Simulation summary

When an inhibitor layer of trimethylamine (bound by NMe3 → C3H8N* + ½ H2) on clean (111) facet of Cu (0.7 molecules per nm² in a 1.48 nm² surface cell) is calculated with r²SCAN+rVV10 (remark: this layer may not form), the electron work function is 4.20 eV. We ran B2GP-PLYP-D3(BJ)//ωB97X-D3(BJ) on the gas-phase dissociative ionization e⁻ + WOCl4(NHMe2) → WOCl4 + HNMe2⁺ + 2 e⁻ (remark: not checked against measurements) and found that its thermochemical threshold E<sub>th</sub>(0 K) is 9.35 eV. We ran ωB97M-V//r²SCAN+rVV10 on EtOH adsorbed on bare Cu2O(111) (coverage 0.81 per nm², intact) and found that its adsorbate binding energy E<sub>b</sub> (more negative = stronger binding) is -1.52 eV. We ran optB88-vdW//r²SCAN+rVV10 on the reaction EtSH → C2H5S* + H* (by C-H scission; EtSH = ethanethiol) on clean (0001) facet of Ru (1.01 nm² surface unit cell) (remark: r2SCAN+rVV10 missed its lab check on barriers; a lower path may exist) and found that its activation barrier from the adsorbed state is 0.70 eV and its E<sub>TS</sub> − E(separated reactants) is -0.90 eV. When an In atom (bonded to 6 O at 2.10 to 2.31 Å) in low-density a-InGaZnO<sub>4</sub> (ρ = 4.75 g/cm³) (melt-quench model no. 6, without defects) is calculated with r2SCAN (remark: such values missed their lab check, which had only other elements; a learned potential made the glass), the QCC C_Q for In-115 is -230 MHz and the asymmetry η<sub>Q</sub> of the quadrupole coupling tensor is 0.76. We ran r²SCAN+rVV10 on the etch step CF4(g) → CF3 (on 3 Mo) + F (on 3 Mo) (CF4 breaking its C-F bond) on (110)-oriented molybdenum with a clean surface (surface unit cell of 1.12 nm²) (remark: not checked against measurements) and found that its reactant adsorption energy before reaction (negative means binding) is -0.21 eV and its reaction energy relative to the separated reactants is -2.18 eV. When the gas-phase dissociation HfEt → Hf + C2H5 is calculated with CCSD(T)//ωB97X-D3(BJ) (remark: not checked against measurements; an atom's spin-orbit lowering may be too small), the energy required to break the bond at T = 0 K is 2.74 eV. We ran rev-vdW-DF2 on CH3Cl adsorbed on Al/Ir-terminated IrAl(110) (remark: this method missed its lab check) and found that its adsorption energy ΔE<sub>ads</sub> (exothermic negative) is -0.43 eV and its ΔE<sub>f</sub> (vs. CH<sub>4</sub>(g), HCl(g), H<sub>2</sub>(g)) is 0.42 eV. When a single F-for-O substitution in an amorphous oxide with cation composition In:Ga:Zn = 1:1:4 (at an O site with original bond lengths of 1.85 and 1.85 Å (Ga–O) and 1.92 Å (Zn–O)) is calculated with HSE06 (relaxed in HSE06) (remark: a learned potential made the glass; not checked against measurements; one site in one model), the reaction energy ΔE for V_O (charge 0) + ½F<sub>2</sub> → filled site (charge +1) with E<sub>F</sub> at the conduction band minimum (negative if favourable) is -4.37 eV and the reaction energy ΔE for V_O (charge +2) + ½F<sub>2</sub> → filled site (charge +1) with E<sub>F</sub> at the conduction band minimum (negative if favourable) is -4.70 eV. When an O atom (bonded to 4 Ga; 3.13 Å from the defect) at an O vacancy holding one H (charge -1; as H on metal; the missing O was bonded to 3 Ga; nearest metals Ga at 1.3 Å, Ga at 2.0 Å, Ga at 2.4 Å, Ga at 3.0 Å and Ga at 3.5 Å) in a-GaZnO (Ga:Zn = 5:1) is calculated with r2SCAN (remark: not checked against measurements; a learned potential made the glass; metals trap two of the electrons, and in HSE06 such forms are almost never as stable as charge +1; without the cell's charged background, about 0.2 eV higher per unit of positive charge; with the core hole its sign may differ), the O 1s BE shift (initial state only) vs. mean O BE of the defect-free film is -0.30 eV and the initial-state chemical shift of the O 1s XPS binding energy from the same atom's defect-free value is -0.18 eV. We ran ωB97M-V//ωB97X-D3(BJ) on the gas-phase dissociation SiF(NH2) → SiF + NH2 (remark: not checked against measurements) and found that its energy required to break the bond at T = 0 K is 4.70 eV. When the reaction CH2CHCCH2* → CH2CCHCH* + H* on Rh(111) is calculated with r²SCAN+rVV10//rev-vdW-DF2 (remark: the same calculation in rev-vdW-DF2 missed its lab check; the slab's lower magnetic state isn't used), the barrier height from the adsorbed reactant to the transition state is 0.38 eV. When the reaction CH3O* → HCHO* + H* on Si-terminated ZrSi2(021) (axes c < a < b) is calculated with optB88-vdW//rev-vdW-DF2 (remark: not checked against measurements), the reaction energy at infinite separation of the adsorbed species is 0.40 eV. When Hf at the Ge position (Hf<sub>Ge</sub>) in cristobalite-like GeSe<sub>2</sub> in I-42d is calculated with DD-RSH-CAM (remark: a further charge may be stable), the minimum stable charge state is -2 e. When substitutional Li (Li<sub>Ge</sub>) in diamond-cubic Ge (RTA at 300 K, q = -1, S = 2/2, n<sub>def</sub> = 1×10²⁰ cm⁻³, without phonon–carrier scattering) is calculated with PBEsol (partly with r²SCAN force constants) + T-matrix and Boltzmann transport (remark: the same calculation in r2SCAN missed its lab check on dopants that give free carriers; leaves out scattering by the defect's spin or reorientation; rough, as its electronic state depends on the k-points; the host's gap nearly or wholly closes in this functional; rough, as an atom is too loosely held to be harmonic), the upper cutoff frequency for 50% of the cumulative phonon thermal conductivity is 0.78 THz and the phonon mean free path (MFP) at which cumulative κ reaches 50% of the total is 590 nm. We ran r²SCAN+rVV10 on a bilayer of α-In2Se3 (fourfold side down) on α-In2Se3 (fourfold side up) midway between AcBbA BcCaB and AcBbA CaAbC stacking (biaxial strain of +1%, stacking sequence read from the bottom up, capital letters denote anions) (remark: not checked against measurements; a layer's own planes slip at some shifts, so it may keep its form only by symmetry) and found that its relative stacking energy ΔE (reference: AcBbA BcCaB) is 21.46 meV per unit cell and its interlayer spacing d (between the facing atomic planes) is 3.263 Å. When aqueous C5HF6O2⁻ (singlet; ligand, in any protonation state: hexafluoroacetylacetonate) is calculated with ωB97M-V/SMD//B3LYP-D4 with no outer waters, the E<sub>HOMO</sub> is -8.718 eV, the lowest unoccupied MO energy (orbital may be spatially diffuse) is 0.540 eV, the Gibbs energy of solvation in a continuum solvent is -195.6 kJ mol⁻¹ and the dipole moment relative to the centre of mass is 7.58 D. We ran rev-vdW-DF2 on the reaction Ta(N(CH3)2)3(NH3)* → Ta(N(CH3)2)3(NH2)* + H* on N-terminated ε-TaN(10-11) and found that its nitrogen-hydrogen distance in the activated complex (bond being broken) is 1.36 Å, its ν<sub>imag</sub> of the transition state (magnitude, slab frozen) is 1049 cm⁻¹, its net adsorbate charge at the transition state from Bader analysis is -0.09 e and its zero-point energy correction to the forward activation energy is -0.19 eV. When an O atom (bonded to 1 In, 2 Ga and 1 Zn; to 1 In, 1 Ga and 1 Zn without the defect; 3.87 Å from the defect) at interstitial H (charge -1; as a hydroxyl; nearest metals Ga at 2.3 Å, Zn at 2.6 Å, Ga at 2.7 Å, Zn at 2.9 Å and Zn at 3.3 Å) in amorphous mixed oxide of indium, gallium and zinc in the atomic proportions 1:3:2 is calculated with r2SCAN (remark: not checked against measurements; a learned potential made the glass; metals trap two of the electrons, and in HSE06 such forms are almost never as stable as charge +1; without the cell's charged background, about 0.2 eV higher per unit of positive charge; with the core hole its sign may differ), the O 1s BE shift (initial state only) vs. mean O BE of the defect-free film is 0.30 eV and the initial-state chemical shift of the O 1s XPS binding energy from the same atom's defect-free value is 0.25 eV. We ran HSE06 on an O vacancy near the interface of SiO<sub>2</sub> on a Si<sub>0.75</sub>Ge<sub>0.25</sub>(001) layer strained to the Si lattice (d = 2.7 Å from interface 1 into a-SiO<sub>2</sub>, local coordination 2 × Si) (remark: one site in one model) and found that its net magnetic moment (spin only) in charge state 0 is 0.00 Bohr magnetons and its d(Si–Si), shortest across the vacancy in the 0 charge state is 2.41 Å. We ran RPBE ΔSCF on r²SCAN+rVV10 geometries on a Hf atom (bonded to 4 Cl, and to O of the surface) of intact adsorbed HfCl4 on (111) face of TiN with a full O adlayer, one-third H-capped, occupying the positions of the missing next N layer (adsorbed at a surface density of 1.08 × 10¹⁴ per cm²) (remark: not checked against measurements; an idealized termination; less sure for a transition metal in a compound) and found that its Hf 4f7/2 chemical shift from hafnium bonded to 4 Cl in the free HfCl<sub>4</sub> molecule, vacuum-referenced by adding the adsorbate-free surface's work function is -3.91 eV. We ran r2SCAN on missing O atom with F added, near the boundary of amorphous Al<sub>2</sub>O<sub>3</sub> on amorphous InGaZn<sub>4</sub>O<sub>7</sub> (0.1 Å deep in a-Al<sub>2</sub>O<sub>3</sub>, measured from interface 1) (remark: one site in one model; a nearby site is lower; a lower state of another sort isn't counted; a lower structure may be missing; not checked against measurements) and found that its binding energy E<sub>b</sub> referenced to an isolated F atom, positive for a bound state, for the Fermi level at the valence band maximum of amorphous InGaZn<sub>4</sub>O<sub>7</sub> is 4.48 eV, its binding energy E<sub>b</sub> referenced to an isolated F atom, positive for a bound state, for the Fermi level at the middle of the amorphous InGaZn<sub>4</sub>O<sub>7</sub> band gap is 5.14 eV and its binding energy with respect to atomic F (positive = exothermic binding) at E<sub>F</sub> = E<sub>C</sub> of amorphous InGaZn<sub>4</sub>O<sub>7</sub> is 5.80 eV. When Zr in place of Hf at the 180° domain wall on (010) in polar orthorhombic (Pca21) HfO2 (with the tetragonal pattern kept and the polar layers in register, at +1% biaxial strain across the polar axis, charge 0, defect at (0, 0, 0) of the non-polar parent's cell, one defect per 53 Å² of wall, wall moving with oxygen staying in its cation tetrahedron) is calculated with LDA on r²SCAN+rVV10 geometries (remark: not checked against measurements), the barrier to the wall stepping through the defect in the more favorable direction is 0.211 eV, the barrier to the wall stepping through the defect in the less favorable direction is 0.241 eV, the E<sub>a</sub> for domain-wall motion past the defect (overall, easy direction) is 0.280 eV, the ΔE<sub>barrier</sub> for the DW to pass the defect, overall, harder direction is 0.283 eV and the barrier to domain-wall motion in the defect-free reference, same wall area is 0.255 eV. We ran RPBE on a dangling bond on an As atom back-bonded to two Ga atoms close to the As-terminated GaAs(001)/Al2O3 interface (0.7 Å into the GaAs from interface 1, the upper As-terminated (001) face of GaAs against Al2O3, total charge 0, reaction: As-H → bare As + H in a nearby bond) (remark: one path at one site in one model; the bonds that change differ from those named; not checked against measurements) and found that its E<sub>a</sub> (forward) is 1.46 eV, its reverse energy barrier is 0.44 eV and its energy difference between final and initial states, E<sub>f</sub> − E<sub>i</sub> is 1.02 eV.